## CuSbZr₂O₆ (space group P4/mmm)
SevenNet-0 (machine-learned potential) results
remark: without LO-TO splitting
highest Γ-point phonon frequency: 735 1/cm

## Hf₃S₄Se₂, two-dimensional (2D) nanosheet, strained +1.5% along both in-plane axes
WC results
remark: doubtful
E_vac − E_CBM: 4.91 eV